LAK on r²SCAN geometries run on amorphous In-Ga-Zn-O (In:Ga:Zn = 4:2:3), H atom (neighbours Ga at 1.56 Å (which has 3 O); nearest O at 2.94 and 2.96 Å) at an O vacancy holding one H (charge -1; as H on metal; the missing O was bonded to 1 In, 1 Ga and 1 Zn; nearest metals Ga at 1.8 Å, Zn at 2.5 Å, In at 2.6 Å, Zn at 3.0 Å and In at 3.5 Å) (remark: such values missed their lab check, which had only other elements; a learned potential made the glass; it may ionize in a larger cell; metals trap two of the electrons, and in HSE06 such forms are almost never as stable as charge +1) finished: quadrupole coupling C_Q of ²H = 0.081 MHz, field-gradient asymmetry η = 0.08
HSE06 on r²SCAN geometries run on underdense amorphous InGaZnO4 of density 4.75 g/cm³, H atom (of a hydroxyl; nearest O at 0.972 and 2.22 Å; its O has Zn at 1.93 Å (which has 4 O), In at 2.06 Å (5 O)) at interstitial H (charge -1; as a hydroxyl; nearest metals In at 2.5 Å, Zn at 2.7 Å, Zn at 2.7 Å, In at 3.6 Å and Ga at 3.6 Å) (remark: such values missed their lab check, which had only other elements; a learned potential made the glass; metals trap two of the electrons, and in HSE06 such forms are almost never as stable as charge +1) finished: quadrupole coupling C_Q of ²H = 0.276 MHz, field-gradient asymmetry η = 0.05
HSE06 on r²SCAN geometries run on amorphous In2O3 (a-In2O3), H atom (of a hydroxyl; nearest O at 0.969 and 2.34 Å; its O has In at 2.35 Å (which has 7 O), In at 2.43 Å (5 O), In at 2.46 Å (5 O)) at interstitial H (charge -1; as a hydroxyl; nearest metals In at 2.6 Å, In at 2.7 Å, In at 2.8 Å, In at 2.8 Å and In at 2.9 Å) (remark: such values missed their lab check, which had only other elements; a learned potential made the glass; metals trap two of the electrons, and in HSE06 such forms are almost never as stable as charge +1; includes a lasting rearrangement of the glass) finished: quadrupole coupling C_Q of ²H = 0.300 MHz, field-gradient asymmetry η = 0.03
LAK on r²SCAN geometries run on amorphous indium zinc oxide with an atomic In:Zn ratio of 5:1, H atom (of a hydroxyl; nearest O at 0.984 and 1.82 Å; its O has In at 2.19 Å (which has 5 O), In at 2.22 Å (6 O), In at 2.44 Å (6 O)) at interstitial H (charge -1; as a hydroxyl; nearest metals In at 2.5 Å, In at 2.6 Å, In at 2.6 Å, In at 2.8 Å and In at 2.9 Å) (remark: such values missed their lab check, which had only other elements; a learned potential made the glass; it may ionize in a larger cell; metals trap two of the electrons, and in HSE06 such forms are almost never as stable as charge +1) finished: quadrupole coupling C_Q of ²H = 0.238 MHz, field-gradient asymmetry η = 0.08
LAK on r²SCAN geometries run on amorphous indium zinc oxide with an atomic In:Zn ratio of 1:5, H atom (of a hydroxyl; nearest O at 0.994 and 1.62 Å; its O has Zn at 1.92 Å (which has 4 O), Zn at 1.93 Å (3 O)) at interstitial H (charge -1; as a hydroxyl; nearest metals Zn at 2.5 Å, Zn at 2.5 Å, Zn at 2.5 Å, Zn at 2.6 Å and Zn at 3.1 Å) (remark: such values missed their lab check, which had only other elements; a learned potential made the glass; it may ionize in a larger cell; metals trap two of the electrons, and in HSE06 such forms are almost never as stable as charge +1) finished: quadrupole coupling C_Q of ²H = 0.200 MHz, field-gradient asymmetry η = 0.10
LAK on r²SCAN geometries run on amorphous In-Ga-Zn-O (In:Ga:Zn = 4:1:1), H atom (neighbours In at 1.82 Å (which has 4 O), In at 1.82 Å (2 O); nearest O at 2.45 and 2.66 Å) at an O vacancy holding one H (charge -1; as H on metal; the missing O was bonded to 3 In; nearest metals In at 1.4 Å, In at 2.2 Å, In at 2.6 Å, In at 3.6 Å and Ga at 3.8 Å) (remark: such values missed their lab check, which had only other elements; a learned potential made the glass; metals trap two of the electrons, and in HSE06 such forms are almost never as stable as charge +1; includes a lasting rearrangement of the glass) finished: quadrupole coupling C_Q of ²H = 0.084 MHz, field-gradient asymmetry η = 0.17
r2SCAN meta-GGA run on amorphous indium gallium oxide with an atomic In:Ga ratio of 3:1, H atom (of a hydroxyl; nearest O at 0.995 and 1.54 Å; its O has Ga at 1.91 Å (which has 4 O), In at 2.23 Å (6 O)) at interstitial H (charge -1; as a hydroxyl; nearest metals Ga at 2.3 Å, In at 2.7 Å, In at 2.8 Å, In at 2.9 Å and In at 3.1 Å) (remark: such values missed their lab check, which had only other elements; a learned potential made the glass; metals trap two of the electrons, and in HSE06 such forms are almost never as stable as charge +1; includes a lasting rearrangement of the glass) finished: quadrupole coupling C_Q of ²H = 0.199 MHz, field-gradient asymmetry η = 0.03
r2SCAN meta-GGA run on amorphous In-Ga-Zn oxide (In:Ga:Zn = 2:1:3), H atom (neighbours In at 1.76 Å (which has 4 O), Zn at 1.99 Å (4 O); nearest O at 2.48 and 2.52 Å; H at 2.17 Å) at an O vacancy holding two H (charge 0; as two H on metals; the missing O was bonded to 3 In and 1 Zn; nearest metals In at 2.0 Å, Zn at 2.3 Å, In at 2.5 Å, In at 2.5 Å and Zn at 2.6 Å) (remark: such values missed their lab check, which had only other elements; a learned potential made the glass) finished: quadrupole coupling C_Q of ²H = 0.062 MHz, field-gradient asymmetry η = 0.07
HSE06 on r²SCAN geometries run on amorphous In-Ga-Zn-O (In:Ga:Zn = 1:2:1), H atom (neighbours Ga at 1.65 Å (which has 3 O), In at 2.07 Å (5 O); nearest O at 2.84 and 2.84 Å) at interstitial H (charge -1; as H on metal; nearest metals Ga at 1.7 Å, In at 2.1 Å, Zn at 3.5 Å, Ga at 3.6 Å and Ga at 3.8 Å) (remark: such values missed their lab check, which had only other elements; a learned potential made the glass; usually not the lowest form at this charge; includes a lasting rearrangement of the glass) finished: quadrupole coupling C_Q of ²H = 0.084 MHz, field-gradient asymmetry η = 0.02
LAK on r²SCAN geometries run on amorphous gallium zinc oxide with an atomic Ga:Zn ratio of 2:1, H atom (neighbours Ga at 1.66 Å (which has 3 O), Ga at 1.83 Å (4 O); nearest O at 2.77 and 2.79 Å) at an O vacancy holding one H (charge +1; as H on metal; the missing O was bonded to 3 Ga; nearest metals Ga at 1.8 Å, Ga at 1.9 Å, Ga at 2.9 Å, Ga at 3.5 Å and Zn at 3.5 Å) (remark: such values missed their lab check, which had only other elements; a learned potential made the glass) finished: quadrupole coupling C_Q of ²H = 0.071 MHz, field-gradient asymmetry η = 0.32
r2SCAN meta-GGA run on amorphous In-Ga oxide (In:Ga = 2:1), H atom (of a hydroxyl; nearest O at 0.980 and 1.84 Å; its O has In at 2.18 Å (which has 4 O), In at 2.23 Å (6 O), In at 2.32 Å (7 O)) at interstitial H (charge -1; as a hydroxyl; nearest metals In at 2.6 Å, In at 2.8 Å, In at 2.8 Å, In at 2.8 Å and Ga at 2.8 Å) (remark: such values missed their lab check, which had only other elements; a learned potential made the glass; metals trap two of the electrons, and in HSE06 such forms are almost never as stable as charge +1; includes a lasting rearrangement of the glass) finished: quadrupole coupling C_Q of ²H = 0.244 MHz, field-gradient asymmetry η = 0.04
HSE06 on r²SCAN geometries run on amorphous gallium zinc oxide with an atomic Ga:Zn ratio of 1:1, H atom (of a hydroxyl; nearest O at 0.973 and 1.85 Å; its O has Ga at 1.90 Å (which has 5 O), Zn at 2.02 Å (4 O)) at interstitial H (charge +1; as a hydroxyl; nearest metals Ga at 2.4 Å, Ga at 2.4 Å, Zn at 2.5 Å, Zn at 2.6 Å and Zn at 2.9 Å) (remark: such values missed their lab check, which had only other elements; a learned potential made the glass) finished: quadrupole coupling C_Q of ²H = 0.267 MHz, field-gradient asymmetry η = 0.08
HSE06 on r²SCAN geometries run on amorphous In-Ga-Zn-O (In:Ga:Zn = 1:1:4), H atom (neighbours Zn at 1.75 Å (which has 3 O), Zn at 1.76 Å (3 O), Zn at 2.00 Å (2 O); nearest O at 2.79 and 2.86 Å) at an O vacancy holding one H (charge -1; as H on metal; the missing O was bonded to 1 In and 3 Zn; nearest metals Zn at 1.7 Å, Zn at 1.9 Å, Zn at 2.0 Å, In at 2.4 Å and Zn at 3.6 Å) (remark: such values missed their lab check, which had only other elements; a learned potential made the glass; it may ionize in a larger cell; metals trap two of the electrons, and in HSE06 such forms are almost never as stable as charge +1; includes a lasting rearrangement of the glass) finished: quadrupole coupling C_Q of ²H = -0.034 MHz, field-gradient asymmetry η = 0.74
HSE06 on r²SCAN geometries run on amorphous In-Ga-Zn-O (In:Ga:Zn = 3:2:1), H atom (neighbours Ga at 1.67 Å (which has 3 O), Ga at 1.68 Å (3 O); nearest O at 2.62 and 2.64 Å) at an O vacancy holding one H (charge -1; as H on metal; the missing O was bonded to 2 In and 2 Ga; nearest metals Ga at 1.7 Å, Ga at 1.9 Å, In at 2.9 Å, In at 3.4 Å and In at 3.4 Å) (remark: such values missed their lab check, which had only other elements; a learned potential made the glass; it may ionize in a larger cell; metals trap two of the electrons, and in HSE06 such forms are almost never as stable as charge +1; includes a lasting rearrangement of the glass) finished: quadrupole coupling C_Q of ²H = 0.069 MHz, field-gradient asymmetry η = 0.55
LAK on r²SCAN geometries run on amorphous Ga2O3, H atom (neighbours Ga at 1.66 Å (which has 3 O), Ga at 1.75 Å (3 O); nearest O at 2.68 and 2.69 Å; H at 2.26 Å) at an O vacancy holding two H (charge 0; as two H on metals; the missing O was bonded to 3 Ga; nearest metals Ga at 1.8 Å, Ga at 1.9 Å, Ga at 2.0 Å, Ga at 2.8 Å and Ga at 3.2 Å) (remark: such values missed their lab check, which had only other elements; a learned potential made the glass) finished: quadrupole coupling C_Q of ²H = 0.081 MHz, field-gradient asymmetry η = 0.20
HSE06 on r²SCAN geometries run on amorphous In-Ga-Zn-O (In:Ga:Zn = 1:1:2), H atom (of a hydroxyl; nearest O at 1.020 and 1.52 Å; its O has Zn at 1.96 Å (which has 4 O), Zn at 2.00 Å (5 O), In at 2.29 Å (6 O)) at interstitial H (charge +1; as a hydroxyl; nearest metals Zn at 2.4 Å, Zn at 2.4 Å, Zn at 2.5 Å, In at 2.7 Å and Zn at 2.8 Å) (remark: such values missed their lab check, which had only other elements; a learned potential made the glass; includes a lasting rearrangement of the glass) finished: quadrupole coupling C_Q of ²H = 0.147 MHz, field-gradient asymmetry η = 0.06
HSE06 on r²SCAN geometries run on amorphous indium gallium oxide with an atomic In:Ga ratio of 1:5, H atom (neighbours Ga at 1.67 Å (which has 4 O), Ga at 1.85 Å (4 O); nearest O at 2.60 and 2.62 Å; H at 2.13 Å) at an O vacancy holding two H (charge 0; as two H on metals; the missing O was bonded to 3 Ga; nearest metals Ga at 1.9 Å, Ga at 1.9 Å, Ga at 2.1 Å, Ga at 3.1 Å and Ga at 3.6 Å) (remark: such values missed their lab check, which had only other elements; a learned potential made the glass) finished: quadrupole coupling C_Q of ²H = 0.070 MHz, field-gradient asymmetry η = 0.27
HSE06 on r²SCAN geometries run on amorphous In-Ga-Zn oxide (In:Ga:Zn = 2:1:2), H atom (neighbours Zn at 1.64 Å (which has 3 O), In at 2.07 Å (4 O); nearest O at 2.56 and 2.57 Å) at interstitial H (charge -1; as H on metal; nearest metals Zn at 1.6 Å, In at 2.1 Å, In at 2.6 Å, In at 3.0 Å and In at 3.4 Å) (remark: such values missed their lab check, which had only other elements; a learned potential made the glass; usually not the lowest form at this charge) finished: quadrupole coupling C_Q of ²H = 0.040 MHz, field-gradient asymmetry η = 0.72
LAK on r²SCAN geometries run on amorphous In-Ga-Zn-O (In:Ga:Zn = 2:1:1), H atom (of a hydroxyl; nearest O at 0.971 and 2.05 Å; its O has Zn at 2.07 Å (which has 4 O), Zn at 2.07 Å (4 O), In at 2.45 Å (4 O)) at interstitial H (charge -1; as a hydroxyl; nearest metals Zn at 2.4 Å, Zn at 2.4 Å, Ga at 2.8 Å, In at 2.9 Å and Ga at 3.0 Å) (remark: such values missed their lab check, which had only other elements; a learned potential made the glass; it may ionize in a larger cell; metals trap two of the electrons, and in HSE06 such forms are almost never as stable as charge +1) finished: quadrupole coupling C_Q of ²H = 0.279 MHz, field-gradient asymmetry η = 0.04
r2SCAN meta-GGA run on amorphous In-Ga-Zn oxide (In:Ga:Zn = 1:4:1), H atom (neighbours Ga at 1.55 Å (which has 3 O); nearest O at 2.73 and 2.88 Å; H at 2.28 Å) at an O vacancy holding two H (charge 0; as two H on metals; the missing O was bonded to 3 Ga; nearest metals Ga at 2.1 Å, Ga at 2.3 Å, Ga at 2.9 Å, Zn at 3.0 Å and Ga at 3.2 Å) (remark: such values missed their lab check, which had only other elements; a learned potential made the glass; includes a lasting rearrangement of the glass) finished: quadrupole coupling C_Q of ²H = 0.075 MHz, field-gradient asymmetry η = 0.02
r2SCAN meta-GGA run on amorphous indium zinc oxide with an atomic In:Zn ratio of 1:2, H atom (of a hydroxyl; nearest O at 0.978 and 1.82 Å; its O has In at 2.12 Å (which has 6 O), In at 2.14 Å (6 O)) at interstitial H (charge +1; as a hydroxyl; nearest metals Zn at 2.3 Å, In at 2.5 Å, In at 2.6 Å, In at 2.8 Å and In at 2.9 Å) (remark: such values missed their lab check, which had only other elements; a learned potential made the glass) finished: quadrupole coupling C_Q of ²H = 0.250 MHz, field-gradient asymmetry η = 0.07
r2SCAN meta-GGA run on amorphous gallium zinc oxide with an atomic Ga:Zn ratio of 1:5, H atom (of a hydroxyl; nearest O at 0.970 and 2.11 Å; its O has Zn at 2.06 Å (which has 5 O), Zn at 2.07 Å (4 O), Zn at 2.10 Å (3 O)) at interstitial H (charge -1; as a hydroxyl; nearest metals Zn at 2.3 Å, Zn at 2.3 Å, Zn at 2.4 Å, Zn at 2.4 Å and Zn at 2.5 Å) (remark: such values missed their lab check, which had only other elements; a learned potential made the glass; it may ionize in a larger cell; metals trap two of the electrons, and in HSE06 such forms are almost never as stable as charge +1; includes a lasting rearrangement of the glass) finished: quadrupole coupling C_Q of ²H = 0.273 MHz, field-gradient asymmetry η = 0.01
LAK on r²SCAN geometries run on amorphous In-Ga-Zn-O (In:Ga:Zn = 5:1:3), H atom (neighbours Zn at 1.73 Å (which has 4 O), Zn at 1.94 Å (4 O), In at 2.27 Å (5 O); nearest O at 2.54 and 2.55 Å) at interstitial H (charge -1; as H on metal; nearest metals Zn at 1.7 Å, Zn at 1.9 Å, In at 2.3 Å, Ga at 2.4 Å and Zn at 3.1 Å) (remark: such values missed their lab check, which had only other elements; a learned potential made the glass; usually not the lowest form at this charge; the sign means little, as η is near 1) finished: quadrupole coupling C_Q of ²H = 0.028 MHz, field-gradient asymmetry η = 0.94
r2SCAN meta-GGA run on amorphous indium gallium oxide with an atomic In:Ga ratio of 1:1, H atom (neighbours In at 1.84 Å (which has 5 O), In at 1.99 Å (5 O); nearest O at 2.46 and 2.52 Å) at an O vacancy holding one H (charge -1; as H on metal; the missing O was bonded to 1 In and 2 Ga; nearest metals Ga at 1.6 Å, Ga at 1.6 Å, In at 2.3 Å, In at 3.4 Å and Ga at 3.6 Å) (remark: such values missed their lab check, which had only other elements; a learned potential made the glass; metals trap two of the electrons, and in HSE06 such forms are almost never as stable as charge +1) finished: quadrupole coupling C_Q of ²H = 0.042 MHz, field-gradient asymmetry η = 0.51